First-principles data

We ran HSE06 ΔSCF on a Y atom (bonded to 6 O at 2.17 to 2.42 Å; 5.1 Å into the amorphous Y2O3 from the interface) in a stack of Y2O3 on SiO2 (both amorphous) (remark: atoms' shifts narrowly missed their lab check; one small model of the interface) and found that its yttrium 3d binding energy minus its average over the interior of the amorphous Y2O3 layer is 0.02 eV.
When Y on Zr's site next to a vacancy of O in HfZrO4 (Pc) (polar orthorhombic phase, Hf and Zr in alternate (001) planes, charge +1, on the O site with 2 Zr at 2.04 to 2.16 Å and 1 Hf at 2.13 Å, atom: Y with 7 O at 2.18 to 2.87 Å, part of the defect) is calculated with r2SCAN ΔSCF (remark: such values missed their lab check, which had only other elements), the Y 3d XPS chemical shift vs. Y on the Hf site (q = -1) is 0.88 eV, the initial-state term of ΔE_B(Y 3d) (reference: Y on the Hf site, defect charge -1) is 0.95 eV and the final-state screening term in ΔE_B(Y 3d) relative to Y_Hf(q = -1) is -0.07 eV.